When a Zn atom (in C2H5Zn; bonded to C, and to 3 Ag of the surface) of the adsorbed product of the step ZnEt2 → ZnEt* + Et* on pristine silver (111) substrate (θ = 0.87 nm⁻²) is calculated with r²SCAN on r²SCAN+rVV10 geometries (remark: the product may have lower forms), the ground-state Bader charge of Zn is 0.54 e, the atoms-in-molecules (AIM) charge on Zn with the core vacancy present and its charge counted is 0.81 e and the Bader electron gain ΔN of the adsorbate in response to core ionization (overestimates the transferred charge) is 0.81.